hybrid DFT (HSE06) predicts that Pt_Ga in luzonite AlAs4Ga3 (ordered phase of the alloy) has a nearest-neighbour Pt–As distance, charge state +1 of 2.40 Å, a magnitude of the Pt displacement from its lattice site for defect charge +1 of 0.23 Å, a nearest-neighbour Pt–As distance, charge state 0 of 2.40 Å, a magnitude of the Pt displacement from its lattice site for defect charge 0 of 0.21 Å, a nearest-neighbour Pt–As distance, charge state -2 of 2.43 Å and a magnitude of the Pt displacement from its lattice site for defect charge -2 of 0.01 Å.